Compound	Space group	System	Functional	Remark	Result
*CH₃CN → *CH₂CN + *H over Cu(111)	-	-	RPBE//rev-vdW-DF2	not checked against measurements	energy change of the surface reaction, each species adsorbed on its own 0.88 eV
hydroxylated m-ZrO₂(-111) with 4.5 bridging OH/nm²	-	reaction Ru(dmbd)(CO)3 → RuC9H10O3* (in which its C bonds to the surface's O; Ru(dmbd)(CO)3 = tricarbonyl(2,3-dimethylbutadiene)ruthenium), surface cell area 1.33 nm²	r2SCAN+rVV10	-	qB(reacting C, TS) from Bader charge analysis 0.96 e
P at a subsurface interstitial site of Si-terminated C54-TiSi₂(111)	-	axes a < b < c, 1.5 P atoms/nm², most stable site up to 2.15 Å deep	RPBE on rescaled rev-vdW-DF2 geometries	the same calculation in rev-vdW-DF2 missed its lab check on pure metals; the clean surface is partly reconstructed; a host atom moved far off its site; metastable, as a structure with a displaced host atom lies over 1 eV lower	formation energy of absorbed P from gas-phase PH₃ with 3/2 H₂(g) as by-product (negative means exothermic) 1.71 eV; relative energy vs. surface P 2.22 eV
reaction of liquid water with SiH₂(GeH₃)-H (a cluster model of SiGe) that breaks the Si-H bond	-	neat H₂O, direct path not via an adduct, 3 added explicit H₂O	ωB97M-V/C-PCM//B3LYP-D4	this method missed its lab check; the change with temperature is unreliable	log10 of the per-bond transition state theory rate in s⁻¹ at 80 °C in pure H2O -8.9; log10 of the per-bond transition state theory rate in s⁻¹ at 160 °C in pure H2O -6.4
Si(111), with one H on each top Si atom	-	etch step (*Si)SiCl3 + HF(g) + H2O(g) → *SiH + H2O(g) + SiCl3F(g) (HF breaking the last Si-Si back bond, with H2O as the proton's relay), 1.15 nm² cell	RPBE//r2SCAN+rVV10	r2SCAN+rVV10 missed its lab check on barriers; a higher saddle may lie on the way; the saddle covers only a later part of the step; the saddle covers only part of the step	Ea,rev (from the adsorbed products) 3.03 eV
*CH₃C(O)O → *CH₂C(O)O + *H over Ru(10-11)	-	-	r2SCAN+rVV10//rev-vdW-DF2	the same calculation in rev-vdW-DF2 missed its lab check	activation energy from the adsorbed reactant 0.60 eV
SiO₂ in non-crystalline form	-	one He atom, min.-energy site, 1 cell, d(center–nearest atom) = 3.07 Å in pristine glass, min. contact d(He···O) = 3.07 Å	r2SCAN on r2SCAN+rVV10 geometries	not checked against measurements; a learned potential made the glass	dissolution energy (referenced to the free gas, negative if favorable) -0.01 eV
bare amorphous Al2O3	-	MoCl5 adsorbed on a full inhibitor layer of (dimethylamino)trimethylsilane (bound by SiMe3(NMe2) → SiC4H12N* + CH3*; 0.9 per nm²), 1.11 nm² cell	optB88-vdW//r2SCAN+rVV10	not checked against measurements; includes a rearrangement of the surface; one patch of a glass that a learned potential made	molecular adsorption energy (negative if bound) -1.61 eV
ZrAl	Cmcm, no. 63	zirconium vacancy defect	r2SCAN + defect scattering theory	not checked against measurements	Δρ0,avg/c in the dilute limit 42.9 μΩ cm per at.%; dilute-limit defect resistivity per at.% for current along a 19.0 μΩ cm per at.%; dilute-limit defect resistivity per at.% for current along b 60.6 μΩ cm per at.%; Δρ0,c per at.% in the dilute limit 49.0 μΩ cm per at.%
cubic zirconium nitride	-	Fᵢ migration, path: the lowest for long-range travel	RPBE	not checked against measurements	migration barrier 1.54 eV; migration volume ΔVm = ∂Em/∂P 4.2 Å3; strain derivative of the migration barrier for biaxial strain in the (001) plane (tensile positive), minimum over orientations -385 meV/%; biaxial strain sensitivity of the activation energy for migration, (001) plane, tension positive, signed maximum over orientations 47 meV/%; lower limit over orientations of the slope of hopping barrier versus tensile strain, uniaxial loading along [100] -158 meV/%; largest (most positive) strain coefficient of the migration energy among orientations, under uniaxial tension along [100] 197 meV/%
gaseous GaCl(AsH3)	-	name: (arsine)chlorogallium	binary-encounter-Bethe (BEB) theory on Hartree-Fock orbitals with an ωB97M-V threshold	not checked against measurements	total cross section for ionization by electron impact at 70 eV 11.7 Å²; total cross section for ionization by electron impact at 100 eV 11.0 Å²; total cross section for ionization by electron impact at 200 eV 8.39 Å²; total cross section for ionization by electron impact at 500 eV 4.90 Å²; total cross section for ionization by electron impact at 1000 eV 3.00 Å²
amorphous mixed oxide of indium, gallium and zinc in the atomic proportions 1:1:2	-	O vacancy holding one H (charge 0; as H on metal; the missing O was bonded to 2 Ga and 1 Zn; nearest metals In at 1.9 Å, Zn at 2.2 Å, Ga at 2.7 Å, In at 3.0 Å and Ga at 3.1 Å)	r2SCAN meta-GGA	not checked against measurements; a learned potential made the glass; it may ionize in a larger cell; this form is never the stable one in HSE06	second-moment width √M2 of the full In, Ga and H ESR hyperfine envelope 412.5 mT; standard deviation of the full EPR spectrum due to In, Ga and H hyperfine splittings excluding the largest-contributing nucleus 11.3 mT; spin participation ratio (as a fraction of a cell of about 160 atoms) 0.043
wurtzite AlN	P63mc	interstitial N, charge +1, spin 1, about Cs symmetry	r2SCAN on HSE06 geometries	such values missed their lab check; not corrected for spin contamination; values under 150 MHz may be the supercell's	electron spin dipole-dipole part of the fine-structure parameter D 19430 MHz; magnitude of the transverse zero-field splitting from dipolar spin-spin coupling alone 2 MHz
surface reaction AlF(ads) → Al(ads) + F(ads) on Rh(111)	-	-	RPBE//rev-vdW-DF2	-	activation energy from the adsorbed reactant 2.46 eV; transition-state energy relative to the gas-phase reactant -0.32 eV
one Hf-for-Si substitution 3.0 Å deep in NiSi₂(111) with Si termination	-	-	rev-vdW-DF2	-	signed vertical distance of Hf above the clean slab's top atoms -2.89 Å; Hf displacement from the ideal lattice site 0.15 Å; closest hafnium–nickel contact distance 2.43 Å; closest hafnium–silicon contact distance 2.73 Å; AIM atomic charge q_Hf 1.42 e; largest host-lattice atomic displacement u_max 0.26 Å
B-tantalum pentoxide	-	copper in an interstitial position	HSE06 hybrid DFT	-	minimum Cu–O interatomic distance in charge state +3 1.92 Å; minimum Cu–O interatomic distance in charge state +2 1.92 Å; minimum Cu–O interatomic distance in charge state +1 1.93 Å
m-hafnium oxide	-	ruthenium-on-hafnium substitution, charge -1, spin 1/2, about C1 symmetry, nucleus: Hf with 7 O at 2.04 to 2.24 Å, 3.15 Å from the atom with the most spin	r2SCAN on HSE06 geometries	hardly checked against measurements for such a metal; the isotropic part lacks core polarization	A_iso(¹⁷⁷Hf) 18.6 MHz; b(¹⁷⁷Hf) in A∥ = a + 2b 0.54 MHz
clean (111) facet of bixbyite-structured In₂O₃	-	surface In atom (bonded to 5 O, and to O of the adsorbate; 1.3 Å below the adsorbate-free surface's top heavy atom; one of 2 alike) beside reacted MoO2Cl2 (split into ClMoO2 (on In and O) and Cl (on In)), adsorbed at a surface density of 0.56 × 10¹⁴ per cm²	r2SCAN ΔSCF on r2SCAN+rVV10 geometries	its lab check passed, but had no case like this; other products may be lower	EB(In 3d5/2) − EB(substrate In 3d5/2) 0.12 eV; initial-state contribution to the substrate-referenced indium 3d5/2 binding-energy shift 0.03 eV; In 3d5/2 core-level shift from the substrate line (final-state part only) 0.09 eV
Mo₃Al	Pm-3n, no. 223	silicon-on-molybdenum substitution	PBEsol + defect scattering theory	not checked against measurements	dilute-limit defect resistivity per at.% 29.9 μΩ cm per at.%
bare RuAl(110) surface	-	surface Al atom (bonded to 6 Ru and 4 Al, and to Al of the adsorbate; 0.1 Å below the adsorbate-free surface's top heavy atom) beside intact adsorbed Al(NMe2)3, adsorbed at a surface density of 1.00 × 10¹⁴ per cm²	r2SCAN ΔSCF on r2SCAN+rVV10 geometries	its lab check passed, but had no case like this; its calibration, in a metal, may not carry over	BE(Al 2p3/2) relative to the Fermi edge with single-line experimental calibration 71.77 eV
reaction Al(C2H5)* + H* → Al* + C2H6* on Al-terminated γ-TiAl(110)	-	-	harmonic transition-state theory on optB88-vdW//rev-vdW-DF2	the same calculation in rev-vdW-DF2 missed its lab check on barriers	log10 of the forward rate constant in s⁻¹ at 200 °C, per site at unit coverages -9.8; log10 of the forward rate constant in s⁻¹ at 300 °C, per site at unit coverages -5.8; log10 of the forward rate constant in s⁻¹ at 400 °C, per site at unit coverages -2.9; log10(k_rev/s⁻¹) at 300 °C, per site at unit coverages 1.0
Si₂H₆(ads) on a-InGaZnO₄, OH site density 6.9 /nm²	-	molecular adsorption, coverage 0.86 nm⁻²	rev-vdW-DF2//r2SCAN+rVV10	not checked against measurements; one small patch, and a learned potential made the glass; the surface is metastable, as it has a lower form; at best metastable, as a reacted form is lower in r2SCAN+rVV10	adsorption energy, negative when adsorption is favourable -0.45 eV
boron nitride	F-43m, no. 216	(111) ISF, electron concentration 10×10²⁰ cm⁻³	LDA on r2SCAN geometries	not checked against measurements	fault energy per unit area 253 mJ/m²
borophosphosilicate glass (BPSG) with 3 B and 2 P atoms per 14 Si atoms (Si₂₈B₆P₄O₇₅ cell)	-	reaction B-O + HF → B-F + H-O of one molecule with one B-O bond, at a representative 1.36 Å B–O bond, attacked B coordinated by 3 O, leaving O by 1 B and 1 Si, B–O–Si angle 124°	r2SCAN on r2SCAN+rVV10 geometries	not checked against measurements; the glass is a bond-switching model	energy of the pre-reaction complex relative to the gas-phase molecule and the bare glass -0.32 eV
amorphous mixed oxide of indium, gallium and zinc in the atomic proportions 4:2:3	-	In atom (bonded to 6 O; 3.63 Å from the defect) at an O vacancy (charge +2; the missing O was bonded to 2 In, 1 Ga and 1 Zn; nearest metals Ga at 2.0 Å, In at 2.1 Å, In at 2.5 Å, Zn at 2.6 Å and Zn at 3.2 Å)	r2SCAN meta-GGA	such values missed their lab check, which had only other elements; a learned potential made the glass	quadrupole coupling constant C_Q of ¹¹⁵In 161 MHz; quadrupolar asymmetry parameter ηQ 0.45
beta-silicon nitride	-	yttrium-on-silicon substitution, charge -2, spin 1/2, about Cs symmetry, nucleus: Si with 4 N at 1.72 to 1.73 Å, 7.39 Å from the atom with the most spin	PBEsol on HSE06 geometries	this charge is never the stable one; the isotropic part lacks core polarization	isotropic HFCC of ²⁹Si -14.7 MHz; axial spin-dipolar term b of the ²⁹Si A-tensor (A∥ = a_iso + 2b) -0.62 MHz
vanadium trialuminide	I4/mmm, no. 139	Al–vacancy pair on the V sublattice, TiAl3 prototype, Pearson symbol tI8	r2SCAN meta-GGA	this method missed its lab check on diffusion in compounds; uses lower magnetic states in which it wasn't relaxed	defect formation energy (effective), E_f^eff, for the on-stoichiometry crystal at 300 °C 3.36 eV
reaction Mo((CH3)3CN)2(NH)* → Mo((CH3)3CN)(NH)* + (CH3)3CN* on Mo/N-terminated β-Mo2N(001)	-	-	rev-vdW-DF2	the program warned about an electronic state	stretched Mo-N bond length in the TS geometry (bond breaking) 2.73 Å; imaginary frequency of the transition state (magnitude, rigid slab) 106 cm-1; Q_ads^TS (Bader, net) -1.46 e; zero-point energy correction to the forward activation energy -0.07 eV
amorphous In-Ga-Zn oxide (In:Ga:Zn = 2:2:1)	-	In atom (with a share of the trapped electrons; neighbours O at 2.18, 2.23, 2.27, 2.29 and 2.42 Å; nearest metal Ga at 2.64 Å; 2.75 Å from the defect) at interstitial H (charge -1; as a hydroxyl; nearest metals Zn at 2.3 Å, Ga at 2.4 Å, Ga at 2.4 Å, In at 2.8 Å and In at 2.9 Å)	LAK ΔSCF on r2SCAN geometries	not checked against measurements; a learned potential made the glass; it may ionize in a larger cell; metals trap two of the electrons, and in HSE06 such forms are almost never as stable as charge +1; without the cell's charged background, about 0.2 eV higher per unit of positive charge	ΔBE(In 3d) relative to the In mean in the defect-free film -0.42 eV
amorphous mixed oxide of indium, gallium and zinc in the atomic proportions 1:3:2	-	Ga atom (bonded to 4 O; 3.93 Å from the defect) at interstitial H (charge -1; as H on metal; nearest metals In at 1.8 Å, Zn at 2.2 Å, Zn at 2.9 Å, Zn at 2.9 Å and Ga at 3.1 Å)	LAK on r2SCAN geometries	such values missed their lab check; a learned potential made the glass; usually not the lowest form at this charge; includes a lasting rearrangement of the glass	C_Q (e²qQ/h) of ⁷¹Ga 9.9 MHz
vacant O site in amorphous In–Ga oxide (In:Ga = 1:1)	-	sample #1, 180 atoms	r2SCAN meta-GGA	a learned potential made the glass; not checked against measurements	long-range diffusion barrier relative to the most stable site, q = +2 1.38 eV
rutile-type TiO₂ with 2 substitutional Nd on the Ti sublattice and 1 vacancy on the O sublattice per 12-formula-unit cell	-	lowest-energy ordering found, stress-free lattice, symmetry P1, ideal rutile axes chosen so that a ≤ b, single domain, mechanically clamped response at 0 K	DFT-LDA	the same calculation in r2SCAN+rVV10 missed its lab check; the rutile cell is partly reconstructed; the rutile cell can't hold a distortion that may lower it; the cell is polar, so this may be a frozen ferroelectric's response; undoped rutile TiO2 comes out much too soft	secant permittivity along b between ±1 MV/cm 55.2; polarization change ΔP along b under a field of 1 MV/cm applied in the stiffer sense 4.76 μC cm⁻²; b-axis energy storage density (ESD) at 1 MV/cm in the stiffer sense 2.38 J/cm³; induced polarization along b at 1 MV/cm for the field polarity with the larger response 4.83 μC cm⁻²; b-axis energy storage density (ESD) at 1 MV/cm in the softer sense 2.43 J/cm³